Computed values

Calculations on Cs4IrO6 (R-3c) with r²SCAN yield a magnon stiffness constant D of 262 meV Å² and an exchange stiffness of 0.43 pJ/m.

With r²SCAN, we obtain for TiNi6Al (P4/mmm) a magnon stiffness constant D of 633 meV Å² and an exchange stiffness of 1.6 pJ/m.

With r²SCAN, we obtain for Ba2PdScO6 (Fm-3m) a magnon stiffness constant D of 633 meV Å² and an exchange stiffness of 1.9 pJ/m.

With r²SCAN, we obtain for GdNi2O4 (Fd-3m) a magnon stiffness constant D of 100 meV Å² and an exchange stiffness of 4.8 pJ/m.

Calculations on Sr2ZnReO6 (I4/m) with r²SCAN yield a magnon stiffness constant D of 384 meV Å² and an exchange stiffness of 1.2 pJ/m.

Calculations on NiBO3 (R-3c) with r²SCAN yield a magnon stiffness constant D of 571 meV Å² and an exchange stiffness of 5.4 pJ/m.

With r²SCAN, we obtain for NbNi6Zn (P4/mmm) a magnon stiffness constant D of 410 meV Å² and an exchange stiffness of 0.83 pJ/m.

Calculations on Y2Ga (Pnma) with r²SCAN yield a magnon stiffness constant D of 1010 meV Å² and an exchange stiffness of 5.2 pJ/m.

With r²SCAN, we obtain for A15 Nb3Au a magnon stiffness constant D of 439 meV Å² and an exchange stiffness of 1.7 pJ/m.

With r²SCAN, we obtain for V4Ru5Ga (P4/mmm) a magnon stiffness constant D of 539 meV Å² and an exchange stiffness of 4.0 pJ/m.

With r²SCAN, we obtain for YCo4Sn4Ge2 (I-42m) a magnon stiffness constant D of 289 meV Å² and an exchange stiffness of 0.85 pJ/m.

With r²SCAN, we obtain for AgReBr6 (R-3) a magnon stiffness constant D of 645 meV Å² and an exchange stiffness of 2.4 pJ/m.

Calculations on SrAg3Ni4O12 (Im-3) with r²SCAN yield a magnon stiffness constant D of 936 meV Å² and an exchange stiffness of 5.5 pJ/m.

Calculations on AgV2S4 (C2/m) with r²SCAN yield a magnon stiffness constant D of 307 meV Å² and an exchange stiffness of 2.9 pJ/m.

With r²SCAN, we obtain for Ra2LaPtO6 (Fm-3m) a magnon stiffness constant D of 631 meV Å² and an exchange stiffness of 1.6 pJ/m.

Calculations on Ba2BiMgO6 (Fm-3m) with r²SCAN yield a magnon stiffness constant D of 876 meV Å² and an exchange stiffness of 2.4 pJ/m.

Calculations on YScOsO6 (P-31c) with r²SCAN yield a magnon stiffness constant D of 243 meV Å² and an exchange stiffness of 1.7 pJ/m.

Calculations on Sr3CrV2O9 (P-3m1) with r²SCAN yield a magnon stiffness constant D of 551 meV Å² and an exchange stiffness of 2.6 pJ/m.

With r²SCAN, we obtain for Sr2Ag2RuO6 (C2/m) a magnon stiffness constant D of 82 meV Å² and an exchange stiffness of 0.33 pJ/m.

With r²SCAN, we obtain for Ni2VGe (P4/mmm) a magnon stiffness constant D of 560 meV Å² and an exchange stiffness of 11 pJ/m.

Calculations on Ba3Fe2TiO9 (P-3m1) with r²SCAN yield a magnon stiffness constant D of 164 meV Å² and an exchange stiffness of 2.8 pJ/m.

Calculations on LiV6O13 (C2/m) with r²SCAN yield a magnon stiffness constant D of 251 meV Å² and an exchange stiffness of 2.2 pJ/m.

With r²SCAN, we obtain for rhombohedral PrNiO3 a magnon stiffness constant D of 420 meV Å² and an exchange stiffness of 3.0 pJ/m.

Calculations on NbVMoFe (F-43m) with r²SCAN yield a magnon stiffness constant D of 4300 meV Å² and an exchange stiffness of 24 pJ/m.

With r²SCAN, we obtain for NaCuIrBr6 (P-31c) a magnon stiffness constant D of 295 meV Å² and an exchange stiffness of 0.51 pJ/m.